Calculated properties

Calculations on DyICl2 (Cmcm) with HSE06 hybrid DFT (remark: 4f levels left out) yield a calculated smallest valence-to-conduction band separation at the same k-point of 3.57 eV. With r2SCAN+rVV10, we obtain for InSbS3 (P2_1/m) a ρ_calc of 4.60 g/cm^3, a ΔE vs. competing phases of 43 meV atom⁻¹ and a cohesive energy per atom of 3.45 eV atom⁻¹. With r2SCAN+U, we obtain for LiVOF3 (P21) (remark: the magnetic order is undecided) a maximum local magnetic moment of 0.76 Bohr magnetons, a saturation magnetisation μ_0M_s of 0.17 T and a magnetic energy difference ΔE = E_other − EFM (lowest-energy other order) of 0.0 meV per magnetic atom. With r2SCAN+rVV10, we obtain for SrZn(OH)4·H2O (P-1) a formation energy per atom of -1.54 eV atom⁻¹.